Calculated properties

A free-standing (110) nanofilm (thickness 1.09 nm) of iridium [Fm-3m] (8 layers of atoms, upper face decorated with ordered hydrogen adatoms (9.5 nm⁻²), J ∥ [001], T = 300 K) was studied in RPBE on rescaled r²SCAN geometries (remark: not checked against measurements; for the clean film: a lower magnetic state may have been missed; for the clean film: functionals differ widely on its moments), where its ratio to the clean film's ballistic conductance (along the same crystal direction) equals 0.756.
Within r2SCAN, a free-standing 1.76 nm thick (111) film of Rh [Fm-3m] (8 atomic layers, with 8 O atoms/nm² adsorbed in an ordered layer on the top face, 300 K, current along [1-21]) (remark: not checked against measurements; magnetic here, unlike the bulk, perhaps spuriously; functionals differ widely on its moments; for the clean film: the relaxation wasn't fully converged; for the clean film: its moments are unsure) is found to have a ratio to the clean film's ballistic conductance (along the same crystal direction) of 0.879.